Calculated properties

* gas-phase dissociation Sc(OH)(OEt)2 → Sc(OH)(OEt) + OEt: ωB97M-V//ωB97X-D3(BJ) (remark: not checked against measurements; a structure keeps a stray imaginary mode) bond dissociation energy at 0 K 4.83 eV
* gas-phase dissociation SiF3(StBu) → SiF2(StBu) + F: CCSD(T)//ωB97X-D3(BJ) (remark: not checked against measurements) bond dissociation energy at 0 K 6.94 eV
* gas-phase dissociation Sn(OH)(Me-amd) → Sn(Me-amd) + OH, Me-amd: N,N'-dimethylacetamidinato: CCSD(T)//ωB97X-D3(BJ) (remark: not checked against measurements) bond dissociation energy at 0 K 3.97 eV
* gas-phase dissociation Nb(O)H(OiPr)2 → NbO(OiPr)2 + H: PBE0-D3(BJ)//ωB97X-D3(BJ) (remark: not checked against measurements) bond dissociation energy at 0 K 3.05 eV
* the gas-phase dissociation Fe(CO)4(N2) → Fe(CO)4 + N2: ωB97M-V//ωB97X-D3(BJ) (remark: not checked against measurements; the double hybrid and the other functionals disagree; a ground state's spin is unsure) bond dissociation energy at 0 K 0.36 eV
* gas-phase dissociation Pt(vtms)(CO)2 → Pt(CO)2 + SiMe3(vinyl), vtms: vinyltrimethylsilane: r2SCAN-D4//ωB97X-D3(BJ) (remark: not checked against measurements) bond dissociation energy at 0 K 1.43 eV
* gas-phase dissociation Hf(GeH3)(NMe2)3 → Hf(GeH3)(NMe2)2 + NMe2: ωB97M-V//ωB97X-D3(BJ) (remark: not checked against measurements) bond dissociation energy at 0 K 4.42 eV
* gas-phase dissociation SiMe2(NHtBu) → SiMe2 + NHtBu: CCSD(T)//ωB97X-D3(BJ) (remark: not checked against measurements) bond dissociation energy at 0 K 3.17 eV